Computed values

| Formula | Symmetry | Case | Theory | Remark | Result |
|---|---|---|---|---|---|
| ordered Mg₀.₂Cd₀.₈Te | R3m, #160 | (112̄0) facet, t_film = 9.2 Å | PBEsol+D3 | - | ionization potential 5.4 eV |
| Ni₃Mg | P6₃/mmc, #194 | (101̄0) facet, t_film = 8.9 Å | PBEsol | - | work function 4.0 eV |
| Pd₄Sc₅Si₆ | C2/m, #12 | Ti-for-Sc substitution (12-fold site), 1 out of 10 | PBEsol | - | substitution energy 0.5 eV |
| Rh5Pt4 | I4/mmm | (001) surface, 3.8 Å film | PET-OMat-S (machine-learned potential) | - | surface energy 2.1 J/m2 |
| PtCo₂Fe | P4mm, #99 | - | PBEsol | - | lowest optical phonon at the zone centre (negative if imaginary) 102.9 cm⁻¹ |
| HgNaF₃ | R3c, #161 | - | PET-MAD-S 1.6 (machine-learned potential) | - | lowest optical phonon at the zone centre (negative if imaginary) 75.12 cm⁻¹ |
| GaInSSe | R3m, #160 | Co-for-In substitution (next to 1 Ga and 3 S), doped with 12.5% cobalt | CAM-B3LYP | doubtful | theoretical widest gap near the Fermi level 2.572 eV |
| MgMnF4 | C2/c | (001) surface, 3.6 Å film | PBEsol | - | surface energy 0.5 J/m2 |
| PdNb₈ | I4/mmm, #139 | neutral Pd-on-Nb antisite (8-fold site), Pd-rich limit, 27-atom supercell | PET-OMat-S (machine-learned potential) | - | formation energy -0.3 eV |
| HP2-SiS₂ | P2₁/c, #14 | Cr-for-Si substitution (site 2 of 3), 1 out of 12 | LDA | doubtful: it includes the strain energy of another functional's geometry | substitution energy 1.4 eV |
| Cs3H2F | I4/mmm | (100) surface, 10.8 Å film | HLE17 | - | ionization potential 3.9 eV |
| Ga2AlAsSe3 | Cm | Ge substituting for Al, 1 in 6 | r2SCAN | - | lattice constant a 13.07 Å; lattice constant b 3.926 Å; lattice constant c 6.824 Å; mean distance from the doped site to its 4 nearest neighbours 2.540 Å; change in volume per atom 0.543 % |
| BiLuO₃ | Pnma, #62 | (100) facet, t_film = 12.2 Å | r²SCAN+D3(BJ) | - | electron affinity 3.0 eV |
| TaCo2Al | Fm-3m | Au substituting for Co, 1 in 16 | r2SCAN | - | density of states within about 0.4 eV of the Fermi level 0.183 states/eV per atom; spin polarisation near the Fermi level 59.01 %; net spin moment of the cell 18 μB; largest spin moment on one atom 1.357 μB |
| BaSr8Ca4 | I4/m | (100) surface, 7.4 Å film | SOGGA | - | work function 2.6 eV |
| GaPSe₄ | P4̄2c, #112 | - | DD-RSH-CAM | - | theoretical widest gap near the Fermi level 2.707 eV; theoretical gap between filled and empty levels 2.707 eV |